Calculations on the tungsten molybdenum nitride WMoN2 in No. 25 with LDA (VWN) yield a N(E) within ~0.2 eV of EF of 0.512 states/eV per atom and an average electron speed at the Fermi level of 5.590 10⁵ m/s.

Calculations on SbInSeTe2 in No. 160 (at the lattice parameters of SbGaSeTe2) with LDA yield a N(E) within ~0.2 eV of EF of 0.136 states/eV per atom.

Calculations on PtSiC in No. 216 with PBEsol yield a N(E) within ~0.2 eV of EF of 0.436 states/eV per atom and an average electron speed at the Fermi level of 5.572 10⁵ m/s.

With SCAN, we obtain for Pt3NiGe2Si2 in No. 6 a N(E) within ~0.2 eV of EF of 0.265 states/eV per atom.